DFT results

BiThO3(IO3) (Pca21) by r2SCAN+D4 -> average volume per atom 14.7 A^3/atom
MgGa2GeO6 (R3) by hybrid DFT (HSE06) -> calculated min. direct gap 4.99 eV